Calculated properties

## B2C2FeMn3 (Pm)
GGA-PBEsol results
VRH Poisson's ratio: 0.307
longitudinal wave velocity of the polycrystalline aggregate: 8.517 km s⁻¹
speed of sound (shear waves, polycrystal): 4.492 km s⁻¹
Debye temperature Θ_D from the average sound velocity: 758.5 K